Within r2SCAN, the point defect Re(Mg) in MgO (net spin moment: 3 μB for charge +2, 2 μB for charge +1) (remark: such barriers missed their lab check, and real ones can be far lower) is found to have a Marcus activation energy for electron capture by the defect in charge state +2 of 0.54 eV, an E_b,p (classical, CC diagram, q = +1 before capture) of 0.68 eV and a Marcus hole-capture barrier, q = +1 of 0.65 eV. Within r2SCAN, the point defect Fe(Si) in 4H-SiC (h configuration on the Si sublattice, M(q = +1) = 3 μ_B, M(q = 0) = 4 μ_B) (remark: the spin is unsure; a lower electronic state was found; the carrier changes its orbital on the way; such barriers missed their lab check, and real ones can be far lower) is found to have a Marcus hole-capture barrier, q = 0 of 0.01 eV.